DFT results

| Formula | Symmetry | System | Theory | Remark | Result |
|---|---|---|---|---|---|
| InAs (F-43m) with N on 6.25% of the As sites (1.1×10²¹ cm⁻³) | - | periodic array of neutral dopants, at the undoped r2SCAN+rVV10 lattice, no spin-orbit coupling | HSE06 on r2SCAN geometries | not checked against measurements; the doped cell's gap is inverted; the doped cell is a semimetal | conduction band edge shift ΔE_c on doping (lowest split level) -0.508 eV; spectral weight of the lowest sublevel of the split CBM 85 %; dopant-induced shift of the second-lowest CBM sublevel 1.816 eV; spectral weight of the second-lowest sublevel of the split CBM 8 % |
| bare iridium (111) substrate | - | band of the C-H stretch of CH3 bonded to N (the lower in wavenumber of 2 such; 3 modes per cell) at the reacting site after the step Hf(NMe2)4 → Hf(NMe2)3* + NMe2*, 1.0 nm² supercell | rev-vdW-DF2 | the product may have lower forms | average length of the stretching bonds 1.112 Å |
| a Ga vacancy near the interface of SiO2 on the polar faces of GaN | - | 5.9 Å into the GaN from interface 1, the Ga face, (0001), of GaN against SiO2, at a site bonded to 4 N, Fermi level at the VBM of GaN, against α-Ga | HSE | one site in one model; the defect moves or rebonds away from this site; a hybrid's energy for a metal is a doubtful reference; not checked against measurements | E_f (q = +2) 6.10 eV |
| Pt(CO)(ads) on Pt(111) | - | - | RPBE//rev-vdW-DF2 | the same calculation in rev-vdW-DF2 missed its lab check | formation energy referenced to solid Pt and gas-phase CH₄, H₂O and H₂ 1.79 eV |
| the reaction Ru(C2H5)Cp(CO)2* + O* → Ru(cyclo[CCHCHCHCH])(C2H5)(CO)2* + OH* on Ru(0001) precovered with 7.5 O per nm² | - | 1.59 nm² cell | harmonic transition-state theory on rev-vdW-DF2 | this method missed its lab check on clean surfaces' barriers; an adsorbed state may be short-lived; may be too fast, as any rise to the separated fragments isn't counted | 200 °C forward rate constant per site at unit coverages, log10(k/s⁻¹) 5.0; 300 °C forward rate constant per site at unit coverages, log10(k/s⁻¹) 6.3; 400 °C forward rate constant per site at unit coverages, log10(k/s⁻¹) 7.2 |
| amorphous Ga-Zn-O with Ga:Zn = 2:1 | - | O atom (bonded to 2 Ga and 1 Zn at 1.86 to 1.94 Å), defect-free quenched configuration #5 | r²SCAN | such values missed their lab check; a learned potential made the glass | ¹⁷O quadrupole coupling C_Q (eQV_zz/h) 5.97 MHz; quadrupolar asymmetry parameter η_Q 0.53 |
| bixbyite scandium(III) oxide | - | H at an interstitial site, overall spin moment 0 μB when the defect charge is +1, 1 μB when it is 0 | HSE | one charge is never the lowest (negative U); such values missed their lab check | lattice relaxation energy in charge state +1, starting from the relaxed structure of charge state 0 5.08 eV |
| aqueous conversion of [Y(C2H4NO2)(OH)(H2O)5]⁺ (dodecahedral, singlet, ligand bound by 1 amine N and 1 carboxyl O) to [Y(C2H4NO2)(OH)(H2O)4]⁺ (pentagonal bipyramidal, singlet, ligand bound by 1 amine N and 1 carboxyl O) | - | balanced by liquid water; ligand, in any protonation state: glycinate | LC-ωPBE-D3(BJ)/SMD//B3LYP-D4 with no outer waters | not checked against measurements | ΔG° at 25 °C -9.3 kJ/mol |
| clean W(110) dosed with 14.2 F atoms per nm² | - | one impact of a neutral 25 eV Ar atom, normal incidence (θ = 0°), target point 0.1 Å from the highest W atom, passing 1.27 Å from F 1.6 Å above the top and 1.48 Å from F 1.6 Å above the top, slab held at 0 K, at F_max on the projectile | r2SCAN+rVV10 on r2SCAN geometries | not checked against measurements; one trajectory, not a mean | P.E. w.r.t. the resting slab and a non-interacting projectile 14.02 eV |
| HZO | Pc | W atom occupying a Hf lattice site complexed with a F atom occupying an O lattice site, polar orthorhombic phase, Hf and Zr in alternate (001) planes, charge +1, spin 1, on the O site with 2 Hf and 1 Zr at a mean 2.11 Å, about C1 symmetry, nucleus: F with 1 W at 2.14 Å, 1 Hf at 2.29 Å and 1 Zr at 2.31 Å, part of the defect, 2.14 Å from the atom with the most spin | DD-PBE0 on HSE06 geometries | - | ¹⁹F isotropic hyperfine interaction A_iso 9.94 MHz; axial component b of the fluorine-19 hyperfine interaction (A∥ = a_iso + 2b) -11.6 MHz; spin density integrated over the atom's Voronoi cell 0.057 electrons |
| near-interface V_Al, Si₃N₄ on the polar faces of Al₀.₂₅Ga₀.₇₅N | - | Al₀.₂₅Ga₀.₇₅N (0001̄) N-face against Si₃N₄, interface 2, 1.4 Å into Al₀.₂₅Ga₀.₇₅N, site bonded to 4 N | HSE | one site in one model; includes a wider rearrangement of the stack; not converged with the cell's size; this method missed its lab check | ε(-1/-2) − E_VBM, Al₀.₂₅Ga₀.₇₅N 2.05 eV; depth of the (-1/-2) level below the Al₀.₂₅Ga₀.₇₅N conduction band minimum 1.67 eV; ε(-1/-2) − E_VBM, a-Si₃N₄ 1.58 eV; CTL (-1/-2) depth below the a-Si₃N₄ CBM 2.87 eV; ε(-2/-3) − E_VBM, Al₀.₂₅Ga₀.₇₅N 2.33 eV; depth of the (-2/-3) level below the Al₀.₂₅Ga₀.₇₅N conduction band minimum 1.39 eV |
| SiCl3OC(CH3)(CHC(CH3)(O)) adsorbed on Sc/Si-terminated ScSi(010) (axes c < a < b) | - | - | RPBE//rev-vdW-DF2 | the same calculation in rev-vdW-DF2 missed its lab check; a lower, chelated state may have been missed | binding energy to the surface (negative if bound) -1.55 eV; E_form relative to CH₄, H₂O, SiH₄, HCl and H₂ gases 2.50 eV |
| interface between N-terminated rocksalt TaN(111) and fcc Cu(111) | - | bottom layer named first, 9:13 surface-cell coincidence, residual strain ≤ 1.2%, close-packed rows at 14° to those of the preceding crystal | PBEsol with spin–orbit coupling + Landauer transport | the same calculation in r2SCAN missed its lab check on sharp joins of pure metals; an idealized interface; a form of nearly equal energy has another resistance; a layer is distorted or partly rebuilt | RA 3.34 fΩ m²; electron reflection coefficient R (mean), top Cu side incidence 78.1 %; G/A (Landauer) 0.2438 ×10¹⁵ S/m² |
| GaAs(100)-(2 × 2) As-dimer surface, each dimer holding one H | - | etch step *Ga + *AsH + HF(g) + HF(g) → *Ga-F + *AsH-H + HF(g) (HF splitting its H-F bond over Ga and AsH, with a second HF as the proton's relay), surface unit cell of 1.28 nm² | ωB97M-V//r2SCAN+rVV10 | not checked against measurements | total co-adsorption energy of the two molecules in the initial state, negative for binding -0.77 eV; energy of reaction between the separated reactants and the separated products -0.22 eV; energy of reaction from the isolated reactants to the adsorbed products, without desorption -0.69 eV; energy of the desorbed gaseous product relative to its adsorbed state 0.47 eV |
| parallel bilayer of GaSe-type AlS on GaS sliding from AbbA BccB to AbbA CaaC stacking | - | stacking sequence read from the bottom up, capital letters denote anions, lattice-matched by strain | r2SCAN+rVV10 | not checked against measurements; the shear stress is rough | peak interlayer shear stress (out of AbbA CaaC stacking) 265 MPa |
| dissociation of adsorbed SiClN(C(CH₃)(NCH(CH₃)₂))(CH(CH₃)₂) into adsorbed iPr-amd and adsorbed SiCl on the Ni/Si-terminated NiSi(010) surface (axes b < a < c) | - | iPr-amd: N,N'-diisopropylacetamidinate | RPBE//rev-vdW-DF2 | not checked against measurements; may include a sideways shift of the top layer, which this method favours | reaction energy E_rxn, non-interacting separate adsorbates -1.08 eV |